Computed values

Within rev-vdW-DF2, the band of the symmetric Si-C stretch of CH3 bonded to Si (mixed with the symmetric Si-O stretch of O bonded to two Si; one mode per cell) at the reacting site before the step O-SiMe3* + SiCl4 → O-SiCl3* + SiMe3Cl (earlier: SiMe3(NMe2) binds at O-H and loses NMe2 as HNMe2) on α-cristobalite SiO2(101) with 4.9 single silanols per nm² (1.6 nm² cell) (remark: such values missed their lab check in r2SCAN+rVV10; less sure, as it couples to atoms that were held) is found to have a harmonic wavenumber of 579 cm-1.

Within DFT-r2SCAN, Al on Ga's site next to interstitial Be in wurtzite GaN [P63mc] (charge +2, Cs symmetry, local vibrational mode: the 5th highest of 10 found about its light atoms, in a phonon gap) (remark: its lab check passed, but had no case like this; further local modes may be missing) is found to have a harmonic wavenumber of 520 cm-1.

The band of the C-H stretch of CH bonded to two C (5 modes per cell) at the reacting site after the step N-H* + SiPh(OMe)3 → N-SiPh(OMe)2* + MeOH on β-Si$_{3}$N$_{4}$(0001) with surface densities of 6.0 nm⁻² for NH$_{2}$ and 6.0 nm⁻² for NH (A$_{cell}$ = 1.5 nm²) was studied in DFT-PBEsol (remark: such values missed their lab check in r2SCAN+rVV10; the product may have lower forms), where its harmonic wavenumber (intensity-weighted mean) equals 3090 cm-1.